DFT results

Fe5B6 (Cmmm) was studied in r²SCAN, where its atomic volume equals 7.9 Å³ per atom.